Computed values

We ran AM05 on Zn4Sn3GeN8 (space group P1) (at 5 GPa) and found that its calculated smallest direct gap is 0.718 eV.